First-principles data

| Crystal | Case | Theory | Remark | Percolation barrier for permeation through the glass, measured from the free gas [eV] | Percolation barrier for diffusion through the glass, measured from the deepest site [eV] |
|---|---|---|---|---|---|
| amorphous SiO2 (low density) | one HCl molecule, in the ring of 8 Si and 8 O forming one cell's limiting constriction, whose centre lies 2.79 Å from the nearest atom of the undistorted network, shortest contact 1.77 Å for H···O | rev-vdW-DF2 on r2SCAN+rVV10 geometries | not checked against measurements; the glass is a bond-switching model; the top is approximate, as no saddle converged | 0.02 | 0.44 |